Simulation summary

Cu₂NiO₂F (P-3m1, trigonal) by r2SCAN meta-GGA -> maximum spin magnetic moment on a single atom 1.510 μ_B
manganese bismuth oxide MnBi₂O₄ (P4/ncc, tetragonal) by PBE+U -> maximum spin magnetic moment on a single atom 4.500 μ_B
Sr2FeAl3O8 (P21) by r2SCAN meta-GGA -> maximum spin magnetic moment on a single atom 4.020 μ_B
CdMnZnS3 (Imm2), +1.5% biaxial strain in the (001) plane, other dimensions held by PBE+U -> maximum spin magnetic moment on a single atom 4.495 μ_B
intermetallic MoAl₂ (Fm-3m, cubic) by DFT (PBEsol) (remark: doubtful) -> maximum spin magnetic moment on a single atom 0.576 μ_B
lithium nickel oxide LiNiO₂ (C2/m, monoclinic) by r2SCAN meta-GGA -> maximum spin magnetic moment on a single atom 0.826 μ_B
cobalt nickel lead antimonide Co₂Ni₂Pb₃Sb₉ (Cm, monoclinic) by DFT (PBE) -> maximum spin magnetic moment on a single atom 0.000 μ_B
tetragonal perovskite PbVO₃, +2.25% isotropic strain within the (001) plane by PW91 -> maximum spin magnetic moment on a single atom 0.899 μ_B